{"compound": "monoclinic Cd2 Na3 O6 Sb1", "space_group": "C2/m", "system": "at 300 K", "method": "r²SCAN", "lattice thermal conductivity κ_L in the a direction [W/mK]": 5.2, "κ_L,b [W/mK]": 5.0, "phonon thermal conductivity parallel to c [W/mK]": 3.4}
{"compound": "VPt3", "space_group": "Pm-3m", "method": "r²SCAN", "averaged V self-IFC [N/m]": 125, "averaged Pt self-IFC [N/m]": 190}
{"compound": "LiP", "space_group": "P21/c", "system": "at 300 K", "method": "r²SCAN", "cubic anharmonicity of the forces at classical thermal amplitudes as a percentage of the harmonic term": 21, "100 × τ_4ph⁻¹/τ_total⁻¹ for heat-carrying modes": 10, "tunnelling contribution as a percentage of thermal conductivity": 21}
{"compound": "monoclinic Cl6 Fe1 K3 Na1", "space_group": "C2/c", "method": "r2SCAN+U+rVV10", "remark": "has imaginary modes", "lowest phonon frequency ω_min (imaginary shown as negative) [cm^-1]": -48, "maximum phonon frequency [cm^-1]": 263, "maximum ω_LO(Γ) [cm^-1]": 263}
{"compound": "tetragonal Cd2 S1 Te1", "space_group": "P-4m2", "system": "holes", "method": "r2SCAN with spin–orbit coupling", "remark": "The undoped crystal's own electrons and holes change the coefficient by 10 μV/K or more up to 10¹⁸ per cm³ at 900 K, and the second set's often at heavier doping and lower temperature too. Those values hang on the gap, and on giving electrons and holes the same relaxation time. r2SCAN usually makes a gap too narrow. HSE06 gives these bands a gap of 1.15 eV", "Seebeck coefficient (1e+18 cm⁻³ doping, 900 K) [uV/K]": 487, "Seebeck coefficient (1e+19 cm⁻³ doping, 900 K) [uV/K]": 461, "Seebeck coefficient (1e+20 cm⁻³ doping, 900 K) [uV/K]": 284, "Seebeck coefficient (1e+21 cm⁻³ doping, 900 K) [uV/K]": 151}
{"compound": "monoclinic Mo1 O5 P1", "space_group": "Cc", "system": "at 600 K", "method": "r2SCAN+U", "lattice thermal conductivity κ_L in the a direction [W/mK]": 3.4, "κ_L,b [W/mK]": 1.7, "phonon thermal conductivity parallel to c [W/mK]": 2.9}
{"compound": "monoclinic O2 Sb2 Sr2 Te3", "space_group": "C2/m", "method": "r2SCAN+rVV10 and r2SCAN", "electron Fröhlich parameter α_e": 1.19, "polaronic binding energy of a conduction electron [meV]": 24, "electron polaron mass [mₑ]": 0.43, "hole–LO-phonon Fröhlich coupling α_h": 0.867, "E_b (hole polaron) [meV]": 17, "polaronic hole mass [mₑ]": 0.28}
{"compound": "rhombohedral Nd1 Rb1 Se2", "space_group": "R-3m", "method": "r2SCAN+rVV10 and r2SCAN", "electron Fröhlich parameter α_e": 2.08, "polaronic binding energy of a conduction electron [meV]": 50, "electron polaron mass [mₑ]": 0.81, "hole–LO-phonon Fröhlich coupling α_h": 2.31, "E_b (hole polaron) [meV]": 55, "polaronic hole mass [mₑ]": 1.1}
{"compound": "cubic Cd1 O4 Pd3", "space_group": "Pm-3n", "system": "holes", "method": "r2SCAN with spin–orbit coupling", "remark": "The undoped crystal's own electrons and holes change the coefficient by 10 μV/K or more up to 10²⁰ per cm³ at 300 K, up to 10²¹ at 600 K and up to 10²¹ at 900 K, and the second set's often at heavier doping and lower temperature too. Those values, of which some even have their sign reversed, hang on the overlap, and on giving electrons and holes the same relaxation time. r2SCAN can close a real gap", "Seebeck coefficient (1e+18 cm⁻³ doping, 300 K) [uV/K]": -11, "Seebeck coefficient (1e+19 cm⁻³ doping, 300 K) [uV/K]": -8, "Seebeck coefficient (1e+20 cm⁻³ doping, 300 K) [uV/K]": 14, "Seebeck coefficient (1e+21 cm⁻³ doping, 300 K) [uV/K]": 74}
{"compound": "ThTe2I2", "space_group": "C2/m", "method": "r2SCAN+rVV10", "averaged Th self-IFC [N/m]": 158, "averaged Te self-IFC [N/m]": 92, "averaged I self-IFC [N/m]": 58}
{"compound": "cubic Cd1 Te4 Zn3", "space_group": "P-43m", "method": "r2SCAN+rVV10", "remark": "without LO-TO splitting", "highest Γ-point phonon frequency [cm^-1]": 177}
{"compound": "monoclinic Mg2 S3 Zn1", "space_group": "Cc", "method": "r²SCAN", "remark": "signs depend on the cell's orientation", "linear electrooptic coefficient r33 (electronic only) [pm/V]": 0.90, "linear electrooptic coefficient r62 (electronic only) [pm/V]": 0.59, "linear electrooptic coefficient r21 (electronic only) [pm/V]": 0.59, "linear electrooptic coefficient r11 (electronic only) [pm/V]": -0.57, "linear electrooptic coefficient r42 (electronic only) [pm/V]": -0.43, "linear electrooptic coefficient r23 (electronic only) [pm/V]": -0.44}
{"compound": "orthorhombic Ge1 O4 Ti1", "space_group": "Cmmm", "system": "at 300 K", "method": "r²SCAN", "median velocity of phonons carrying heat along the worst-conducting direction [km s⁻¹]": 3.3, "median lifetime of heat-carrying phonons along the direction of lowest thermal conductivity [ps]": 7.2}
{"compound": "monoclinic Ag1 Se1 Te1 Y1", "space_group": "P2_1", "method": "r2SCAN+rVV10", "specific heat at constant volume at 298 K [kJ/(kg K)]": 0.241}
{"compound": "Ag2TiF6", "space_group": "P42/mnm", "method": "r²SCAN", "remark": "has imaginary modes; without LO-TO splitting", "highest Γ-point phonon frequency [cm^-1]": 626}
{"compound": "tetragonal strontium lanthanum gallate", "space_group": "I4mm", "system": "at 300 K", "method": "r²SCAN", "lattice thermal conductivity [W/mK]": 4.1, "lattice thermal conductivity without isotope scattering [W/mK]": 4.1, "lattice thermal conductivity at a grain size of 100 nm [W/mK]": 2.8, "lattice thermal diffusivity [mm²/s]": 1.6, "volumetric specific heat at constant volume [MJ/(m³ K)]": 2.59, "C_v-weighted anharmonic phonon linewidth as % of frequency": 5.2}
{"compound": "monoclinic Ge7 Si9", "space_group": "Pm", "method": "HSE06 with spin–orbit coupling", "Seebeck coefficient along the maximum-conductivity direction at zero doping and T = 600 K [uV/K]": 131, "Seebeck coefficient along the maximum-conductivity direction at zero doping and T = 900 K [uV/K]": 74, "Seebeck coeff. (intrinsic, 2nd most conductive direction, 600 K) [uV/K]": -105, "Seebeck coeff. (intrinsic, 2nd most conductive direction, 900 K) [uV/K]": -39, "thermopower S at 600 K (undoped, direction of third-highest electrical conductivity) [uV/K]": -163, "thermopower S at 900 K (undoped, direction of third-highest electrical conductivity) [uV/K]": -82}
{"compound": "monoclinic F7 Ge1 Y1", "space_group": "P2_1", "system": "at 300 K", "method": "r²SCAN", "lattice thermal conductivity κ_L in the a direction [W/mK]": 1.4, "κ_L,b [W/mK]": 2.2, "phonon thermal conductivity parallel to c [W/mK]": 1.3}
{"compound": "trigonal Gd1 Li3 Sb2", "space_group": "P-3m1", "system": "at 600 K", "method": "r²SCAN", "phonon frequency below which 50% of the heat is carried for a grain size of 100 nm [cm^-1]": 52, "phonon frequency below which 90% of the heat is carried for a grain size of 100 nm [cm^-1]": 90}
{"compound": "trigonal B1 Ce1 O5 Si1", "space_group": "P3_1", "method": "r2SCAN+U", "cerium phonon band centre [cm^-1]": 133, "silicon phonon band centre [cm^-1]": 593, "boron phonon band centre [cm^-1]": 840, "oxygen phonon band centre [cm^-1]": 520}
{"compound": "EuHBr", "space_group": "P4/nmm", "system": "at 300 K", "method": "r²SCAN", "lattice thermal conductivity [W/mK]": 3.0, "lattice thermal conductivity without isotope scattering [W/mK]": 3.0, "lattice thermal conductivity at a grain size of 100 nm [W/mK]": 2.4, "lattice thermal diffusivity [mm²/s]": 2.0, "volumetric specific heat at constant volume [MJ/(m³ K)]": 1.50, "C_v-weighted anharmonic phonon linewidth as % of frequency": 3.0}
{"compound": "rhombohedral As2 Ca1 Ga2 O7", "space_group": "R32", "method": "r²SCAN", "n (E ⊥ c)": 1.821, "refractive index for light polarized along the c axis": 1.706}
{"compound": "C12H16N6Zn", "space_group": "Fddd", "method": "r2SCAN+rVV10", "maximum phonon frequency [cm^-1]": 3444, "arithmetic mean of the phonon frequencies [cm^-1]": 1154, "Debye temperature Θ_D based on the mean phonon frequency ⟨ω⟩ [K]": 2214, "maximum phonon gap [cm^-1]": 795, "phonon zero-point energy E_ZP [meV/atom]": 214.6, "specific heat at constant volume at 298 K [kJ/(kg K)]": 1.11}
{"compound": "monoclinic Cd5 O6 Zn1", "space_group": "C2/m", "method": "r²SCAN", "remark": "without LO-TO splitting", "highest Γ-point phonon frequency [cm^-1]": 477}